We ran HISS on the H–N complex (Hᵢ–Nᵢ) in baddeleyite-type hafnium dioxide (overall spin moment 0 μB when the defect charge is 0, 1 μB when it is -1) (remark: a lower electronic state was found; one charge is never the lowest (negative U); such values missed their lab check) and found that its optical ionization energy (vertical) for electron detrapping from charge -1 is 5.42 eV.